{"compound": "Y2BiS (yttrium bismuth sulfide)", "space_group": "#166", "method": "r2SCAN+rVV10", "permittivity at 633 nm (ε1)": 4.7, "permittivity at 633 nm (ε2)": 8.2}
{"compound": "LuPtGa intermetallic", "space_group": "#62", "method": "r2SCAN meta-GGA", "interband ε2 (0.5 eV)": 80, "interband ε2 (0.75 eV)": 51, "interband ε2 (1 eV)": 34, "interband ε2 (1.25 eV)": 21, "interband ε2 (1.5 eV)": 16, "interband ε2 (2 eV)": 11}
{"compound": "K2Pu3O8(SeO3)2", "space_group": "#2", "method": "r2SCAN meta-GGA", "effective density of valence states at 300 K [per cm³]": 3.6e+20, "distance to the next valence band of its spin [eV]": 0.08, "distance to the valence top of the other spin [eV]": 0.45}
{"compound": "Ir5Ga2Si (iridium gallium silicide)", "space_group": "#55", "method": "r2SCAN meta-GGA", "electrons per atom (filled shells, Ir 5d)": 8.0, "band centre from the Fermi level (filled shells, Ir 5d) [eV]": -3.38, "electrons per atom (filled shells, Ga 4s)": 1.1, "band centre from the Fermi level (filled shells, Ga 4s) [eV]": -8.30, "electrons per atom (filled shells, Ga 4p)": 2.2, "band centre from the Fermi level (filled shells, Ga 4p) [eV]": -5.12}
{"compound": "RhCu5Au6", "space_group": "Immm", "method": "r2SCAN meta-GGA", "energy of formation [eV per atom]": -0.01}
{"compound": "NiIrSn2 intermetallic", "space_group": "#51", "method": "r2SCAN meta-GGA", "states at Fermi level with spin-orbit coupling [per eV per atom]": 0.51}
{"compound": "Sc5ZrP6", "space_group": "C2/m", "method": "r2SCAN meta-GGA", "shear modulus [GPa]": 75.9, "Young's modulus [GPa]": 185, "Poisson ratio": 0.22, "density [g/cm³]": 3.71, "hydrostatic bulk modulus [GPa]": 109, "universal anisotropy index": 0.32}
{"compound": "LiPbCeSe3 (lithium lead cerium selenide)", "space_group": "#11", "method": "r2SCAN+rVV10", "electrons per atom (filled shells, Se 4p)": 4.7, "band centre from the valence band top (filled shells, Se 4p) [eV]": -2.57}